Computed values

| compound | symmetry | case | functional | result |
|---|---|---|---|---|
| zirconium tin carbide MAX phase | P6_3/mmc, #194 | - | PBEsol + spin-orbit coupling | a-axis plasma energy 5.1 eV; Drude plasma energy ħω_p in the c direction 3.6 eV |
| CaTiB2O6 | R-3, #148 | temperature: 300 K | r2SCAN | κ_lat 8.9 W/(m K); κ_lat without phonon-isotope scattering 9.0 W/(m K); phonon thermal conductivity for a grain size of 100 nm 6.5 W/(m K); thermal diffusivity of the lattice 3.6 mm²/s; isochoric heat capacity per unit volume 2.51 MJ/(m³ K); heat-capacity-weighted mean anharmonic linewidth relative to frequency (%) 1.5 |